First-principles data

With DFT-r2SCAN, we obtain for O7P2PbPd in No. 62 a formation energy of -1.91 eV/atom.